Calculated properties

PET-OMAD-S+D3(BJ) (machine-learned potential) run on NaPt2Se3 [R-3m] (remark: doubtful: it relaxed to a cell whose proportions differ from the given one's by over 8%) finished: volume = 20.7 Å³/atom
PET-OMat-S (machine-learned potential) run on TaCrMn [Imma] finished: volume = 13.5 Å³/atom
BEEF-vdW run on orthorhombic La4Pt2CuAg5 [Fmm2] finished: volume = 24.6 Å³/atom
PET-OMAD-S (machine-learned potential) run on rhombohedral Sc2InC [R3m] finished: volume = 18.0 Å³/atom
DFT (r2SCAN) run on trigonal strontium nitride (Sr3N2) [P-3m1] finished: volume = 25.3 Å³/atom
optB86b-vdW run on HfZr2B6 [P6/mmm] finished: volume = 10.1 Å³/atom
hybrid DFT (HSE06) run on monoclinic Cu2CdGeSe3Te [Cm] finished: volume = 24.7 Å³/atom
SevenNet-l3i5 (machine-learned potential) run on rhombohedral Mg2CdZnS4 [R3m] finished: volume = 23.1 Å³/atom
DFT (PBEsol) run on triclinic CuPbAsO4 [P-1], +1.5% biaxial strain in the (001) plane finished: volume = 15.4 Å³/atom
DFT (PBEsol) run on hexagonal La2Ni2SiP [P-6m2] finished: volume = 19.2 Å³/atom
DFT (PBEsol) run on monoclinic SnSe2O6 [P2_1/c] finished: volume = 15.1 Å³/atom
PET-OMAD-S (machine-learned potential) run on cubic ZrCdZn2 [F-43m] finished: volume = 17.4 Å³/atom
SevenNet-0 (machine-learned potential) run on cubic Ag7Sn [Fm-3m], +1% biaxial strain in the (111) plane finished: volume = 19.0 Å³/atom
vdW-DF-C09 run on ZrAgZn4 [F-43m] finished: volume = 15.3 Å³/atom
DFT (r2SCAN) run on rhombohedral Hf2AlN [R-3m] finished: volume = 15.7 Å³/atom
DFT (PBEsol) run on hexagonal YPd2Ga [P6_3/mmc], at 9 GPa finished: volume = 17.0 Å³/atom